At the PBEsol level, K on In's site in zinc-blende InP (space group F-43m) (charge -2, K relaxed off the site) shows a distance r(K–P) to the 3 nearest P atoms adjacent to K or to its site before relaxation of 2.93 angstrom, a K–P stretching force constant for the 3 nearest P atoms among the neighbors of K and of its initial site of 2.7 eV/Å², a distance r(K–P) to the 4th nearest P (counting atoms neighbouring K or its site before relaxation) of 2.99 angstrom and a longitudinal spring constant between potassium and its 4th nearest phosphorus atom among the neighbors of its relaxed and initial positions of 2.6 eV/Å².